DFT results

ZrC [Fm-3m, cubic], Na impurity, chemical-potential range limited by precipitation of the pure elements or by vacancies forming spontaneously, without other compounds as competing phases by DFT-r2SCAN (remark: this method missed its lab check) → equilibrium E_a for Zr-vacancy-assisted diffusion from the ground-state site, Zr-rich 9.91 eV, activation energy for Zr-vacancy-mediated diffusion at equilibrium under C-rich conditions, referenced to the most stable site 8.77 eV